Calculated properties

| Compound | System | Functional | Remark | Electronic energy of the second intermediate (bond intact, new non-water ligand on the metal) relative to separated reactants [kJ/mol] | ΔE_el(separated reactants → product complex) [kJ/mol] |
|---|---|---|---|---|---|
| the aqueous cleavage of the Sn-O bond of Sn(CH3)(OH)2-OSn(OH)2CH3 (a cluster model of a tin-oxo resist) by H2PO4⁻ | 3 further explicit waters, etchant at 1 mol/L, a path on which the metal first binds the new group | ωB97M-V/SMD//B3LYP-D4 | this method missed its lab check; includes the metal's uptake of water; the metal may hold too few waters; forms with a further bridge, which can be much lower, were left out | -117.8 | -100.8 |